Crystal	Symmetry	Case	Theory	Remark	Specific surface energy [J/m²]	experiment
PdP2	C2/c	(001) surface, 9.9 Å film	PBE	doubtful: it includes the strain energy of another functional's geometry	1.4	-
anatase (TiO2)	-	(110) slab, slab thickness = 4.0 Å	LDA	-	1.9	TiO2 (anatase, I41/amd): mean surface energy = 0.74 J/m² (anhydrous surface)
AlGaN2(11-20) surface	P3m1, trigonal	slab thickness = 7.9 Å	LDA	doubtful: it includes the strain energy of another functional's geometry	2.2	-
PtLi2(11-20) surface	P6/mmm, hexagonal	slab thickness = 10.4 Å	r²SCAN	doubtful: it includes the strain energy of another functional's geometry	1.0	-
HgCd2ZnO4	P3m1	(11-20) surface, 5.2 Å film	vdW-DF2	doubtful: it includes the strain energy of another functional's geometry	0.9	-
wurtzite GaN(10-10) surface	-	slab thickness = 13.9 Å	Stillinger-Weber (force field)	-	2.1	-
carobbiite (KF)	-	(110) slab, slab thickness = 9.4 Å	PET-OMat-S (machine-learned potential)	-	0.4	-
AlSc2N3(10-10) surface	P-3m1, trigonal	slab thickness = 8.0 Å	vdW-DF	doubtful: it includes the strain energy of another functional's geometry	3.2	-
Al5PAs3Sb	Cm	(010) surface, 8.1 Å film	r²SCAN	-	0.8	-
Al2BAs3	P3m1	(11-20) surface, 5.7 Å film	PET-MAD-S 1.6 (machine-learned potential)	-	0.7	-
θ-CuAl2(100) surface	-	slab thickness = 12.2 Å	PET-OMat-S (machine-learned potential)	-	1.2	-
Cu2AgNi(010) surface	P21/m, monoclinic	slab thickness = 4.0 Å	r²SCAN+rVV10	doubtful: it includes the strain energy of another functional's geometry	1.8	-
wurtzite InN(11-20) surface	P63mc, hexagonal	slab thickness = 5.3 Å	MACE-MPA-0+D3(BJ) (machine-learned potential)	-	1.7	-
LiBC5(010) surface	Amm2, orthorhombic	slab thickness = 11.5 Å	PET-OMAD-S (machine-learned potential)	-	3.6	-
orthorhombic IrSi(001) surface	-	slab thickness = 12.6 Å	PET-OMat-S (machine-learned potential)	-	1.9	-
MoSiC2	P3m1	(11-20) surface, 7.7 Å film	MACE-MPA-0 (machine-learned potential)	-	2.1	-